Simulation summary

According to HSE06 hybrid DFT, Li2KICl2 (I-42m) has an E_form of -1.80 eV atom⁻¹.

According to MACE-MPA-0 (machine-learned potential), rhombohedral Hg3Mg2S2Te3 (#160) has a lowest zone-center optical phonon frequency (negative if imaginary) of 16.99 cm-1.

According to DFT-LDA, CoNi2Zn (P4/mmm) (remark: without LO-TO splitting) has an ω_max(Γ) of 293 cm-1.

According to BEEF-vdW, rhombohedral Zr4C3O (#166) has a mean atomic volume of 13.0 A^3/atom.